Simulation summary

[DFT-r2SCAN] an extra C atom in amorphous W2N, in one cell, at the most stable site, with nearby atoms W 2.04, W 2.05, W 2.17, W 2.21, W 2.22, W 2.42 Å away, without zero-point energy (remark: not checked against measurements; a learned potential made the glass): solution energy at the most stable site (per atom, from diamond) = -0.27 eV
[RPBE on rescaled r²SCAN geometries] single O atom inserted into amorphous Ta₅₀Si₂₀N₃₀, mean over cells, without zero-point energy (remark: not checked against measurements; the glass itself settled at a site, which makes this unsure; a learned potential made the glass): energy change per atom on dissolving from triplet O₂ gas into the most stable site = -2.76 eV
[DFT-r2SCAN] single N atom inserted into amorphous MoN, in one cell, at the most stable site, with nearby atoms Mo 1.92, Mo 1.93, Mo 2.26 Å away, without zero-point energy (remark: not checked against measurements; a most stable site has a host atom moved to another place, and a lower one may have been missed; a learned potential made the glass): solution energy per atom at the most stable site relative to N₂ gas = -0.70 eV
[DFT-r2SCAN] single H atom inserted into amorphous Ta₄N₅, in one cell, at the most stable site, with nearby atoms Ta 1.89, Ta 1.89, Ta 2.02, N 2.12 Å away, without zero-point energy (remark: not checked against measurements; a learned potential made the glass): solution energy per atom at the most stable site relative to H₂ gas = -0.48 eV
[DFT-r2SCAN] single N atom inserted into amorphous TiSi, in one cell, at the most stable site, with nearby atoms Si 1.84, Ti 2.01, Ti 2.05, Ti 2.13, Ti 2.18, Ti 2.51 Å away, without zero-point energy (remark: not checked against measurements; a site's energy may be too low, if the glass itself settled; a learned potential made the glass): solution energy per atom at the most stable site relative to N₂ gas = -2.00 eV
[PBEsol on rescaled r²SCAN geometries] an extra N atom in amorphous Ta36Si14N50, in one cell, at the most stable site, with nearby atoms Si 1.72, Ta 2.01, Ta 2.08, Ta 2.21 Å away, without zero-point energy (remark: not checked against measurements; a learned potential made the glass): solution energy per atom at the most stable site relative to N₂ gas = -1.57 eV
[PBEsol on rescaled r²SCAN geometries] single Cl atom inserted into amorphous Ta₄N₅, mean over cells, without zero-point energy (remark: not checked against measurements; a most stable site has a host atom moved to another place, and a lower one may have been missed; the glass itself settled at a site, which makes this unsure; a learned potential made the glass): solution energy per atom at the most stable site relative to Cl₂ gas = -0.72 eV
[DFT-r2SCAN] single B atom inserted into amorphous Ta₂N, mean over cells, without zero-point energy (remark: not checked against measurements; a learned potential made the glass): solution energy at the most stable site (per atom, from α-rhombohedral B) = -1.49 eV